Ba2TiMnSb4 (I-4m2), (100) surface, 11.1 Å film / GGA-PBE (remark: doubtful) / mean distance to the nearest neighbour: 2.981 Å / distance between the film's outermost nuclei: 9.200 Å / shortest distance between two atoms: 2.621 Å
PdTa₂S₂Se₄ (C2/m), two-dimensional (2D) nanosheet, 1 layer thick / PBE+D3(BJ) / mean distance to the nearest neighbour: 2.465 Å / height between the outermost atoms: 4.039 Å / lattice constant a: 3.314 Å / lattice constant b: 18.59 Å
MnP-type NiSi(100) slab (Pnma), 10.3 Å thick / GGA-PBE / mean distance to the nearest neighbour: 2.285 Å / distance between the film's outermost nuclei: 9.349 Å / shortest distance between two atoms: 2.246 Å
hexagonal LaCl3 (P63/m), (0001) surface, 8.8 Å film / GGA-PBE / mean distance to the nearest neighbour: 2.815 Å / distance between the film's outermost nuclei: 7.046 Å / shortest distance between two atoms: 2.785 Å
HfTi₂N₃(101̄0) slab (P3̄m1), 5.4 Å thick / GGA-PBE / mean distance to the nearest neighbour: 1.958 Å / distance between the film's outermost nuclei: 4.178 Å / shortest distance between two atoms: 1.916 Å
InGaO₃(0001) slab (R3̄), 9.4 Å thick / GGA-PBEsol / mean distance to the nearest neighbour: 1.986 Å / distance between the film's outermost nuclei: 7.184 Å / shortest distance between two atoms: 1.906 Å
Li₂IrReO₆(112̄0) slab (R3̄), 10.3 Å thick / GGA-PBE / mean distance to the nearest neighbour: 1.894 Å / distance between the film's outermost nuclei: 10.44 Å / shortest distance between two atoms: 1.742 Å
TaSnS₂Se₂ (P2/m), two-dimensional (2D) nanosheet, thickness of 2 layers / PBE+D3(BJ) / mean distance to the nearest neighbour: 2.551 Å / height between the outermost atoms: 9.073 Å / mean spacing of the layers: 5.842 Å
ZrTe2 (P-3m1), sheet, 5 layers / PBE+D3(BJ) / mean distance to the nearest neighbour: 2.889 Å / height between the outermost atoms: 29.90 Å / mean spacing of the layers: 6.558 Å
ordered Zr₀.₅Ti₀.₅Si₂(001) slab (C2/m), 14.4 Å thick / r²SCAN / mean distance to the nearest neighbour: 2.498 Å / distance between the film's outermost nuclei: 12.73 Å / shortest distance between two atoms: 2.330 Å
PbTi₃(0001) slab (P6₃/mmc), 7.0 Å thick / DFT-LDA / mean distance to the nearest neighbour: 2.816 Å / distance between the film's outermost nuclei: 5.340 Å / shortest distance between two atoms: 2.785 Å
CoNiGeSi(010) slab (P2₁/m), 4.9 Å thick / GGA-PBE / mean distance to the nearest neighbour: 2.256 Å / distance between the film's outermost nuclei: 3.293 Å / shortest distance between two atoms: 2.214 Å
PtAu (R-3m), (11-20) surface, 8.4 Å film / GGA-PBEsol / mean distance to the nearest neighbour: 2.703 Å / distance between the film's outermost nuclei: 7.047 Å / shortest distance between two atoms: 2.630 Å
NaMgF3 (Pnma), (100) surface, 11.0 Å film / GGA-PBEsol / mean distance to the nearest neighbour: 2.012 Å / distance between the film's outermost nuclei: 10.19 Å / shortest distance between two atoms: 1.890 Å
ordered Ga₀.₅Al₀.₅As₀.₇₅Sb₀.₂₅(112̄0) slab (R3m), 10.2 Å thick / GGA-PBEsol / mean distance to the nearest neighbour: 2.466 Å / distance between the film's outermost nuclei: 9.238 Å / shortest distance between two atoms: 2.423 Å
cubic SrF₂(111) slab, 6.7 Å thick / GGA-PBEsol / mean distance to the nearest neighbour: 2.463 Å / distance between the film's outermost nuclei: 4.930 Å / shortest distance between two atoms: 2.451 Å
Si₂N₂O(110) slab (Cmc2₁), 4.7 Å thick / DFT-LDA / mean distance to the nearest neighbour: 1.630 Å / distance between the film's outermost nuclei: 3.074 Å / shortest distance between two atoms: 1.601 Å
Ag, slab model of the (112̄0) surface, ~7 Å thick, outermost Ag replaced by Cu / GGA-PBE / mean distance to the nearest neighbour: 2.580 Å / height between the outermost atoms: 5.101 Å / distance from a replaced site to the nearest atom of the rest of the film: 2.559 Å
ordered W₀.₅Mo₀.₅Si₂(010) slab (Cmmm), 7.8 Å thick / GGA-PBEsol / mean distance to the nearest neighbour: 2.525 Å / distance between the film's outermost nuclei: 6.309 Å / shortest distance between two atoms: 2.508 Å
Sc₄AlGaN₆(010) slab (C2/m), 4.6 Å thick / r²SCAN / mean distance to the nearest neighbour: 2.095 Å / distance between the film's outermost nuclei: 2.893 Å / shortest distance between two atoms: 2.065 Å
InGaPSb (R3m), (11-20) surface, 6.4 Å film / GGA-PBE / mean distance to the nearest neighbour: 2.537 Å / distance between the film's outermost nuclei: 5.243 Å / shortest distance between two atoms: 2.402 Å
InBP₂(112̄0) slab (P3m1), 7.3 Å thick / GGA-PBE / mean distance to the nearest neighbour: 2.100 Å / distance between the film's outermost nuclei: 6.396 Å / shortest distance between two atoms: 1.910 Å
SnCd₂F₆(100) slab (I4/mmm), 5.9 Å thick / GGA-PBE / mean distance to the nearest neighbour: 2.321 Å / distance between the film's outermost nuclei: 3.964 Å / shortest distance between two atoms: 2.278 Å
Ga4AlN3P2 (R3m), (11-20) surface, 6.8 Å film / GGA-PBEsol / mean distance to the nearest neighbour: 2.004 Å / distance between the film's outermost nuclei: 6.510 Å / shortest distance between two atoms: 1.810 Å